orthorhombic Fe4YSi2(130) surface (Pnnm) was studied in r2SCAN, where its surface energy per unit area equals 1.90 J m⁻².

Within PBEsol, tetragonal MgTb2Ge2(110) surface (P4/mbm) is found to have a surface energy per unit area of 1.45 J m⁻².